DFT results

formula	case	method	r_min(As–In), charge state q = 0 [Å]	off-center distance of the As dopant, charge state 0 [Å]
gamma-InSe	Se-site As (As_Se), 3a site, CN = 3 (In), d_avg = 2.65 Å	r2SCAN+rVV10	2.59	0.17